DFT results

compound	space group	method	theoretical smallest direct gap [eV]
monoclinic ordered Mg0.5Zn0.5S0.75Se0.25	Pm	WC	2.098
trigonal Ca2MgTe3	P-3m1	evGW0@r2SCAN	4.064